Computed values

GGA-PBEsol predicts that ZnNb<sub>4</sub>GeC<sub>2</sub> [P-6m2] (in the Nb<sub>4</sub>AlGeC<sub>2</sub> lattice) has a density of states within about 0.2 eV of the Fermi level of 0.432 states/eV per atom.
GGA-PBEsol predicts that Hf<sub>2</sub>CSe [R-3m] has a formation energy of -1.16 eV/atom.
WC predicts that Al<sub>2</sub>CaTe<sub>4</sub> [P4/nbm] ((001) in-plane biaxial strain of -1%) has an energy relative to the unstrained cell of 1.359 meV/atom and a mean in-plane stress, positive in tension of -0.644 GPa.
GGA-PBEsol predicts that KSnP [P3m1] (remark: doubtful) has a static dielectric constant of 12.2.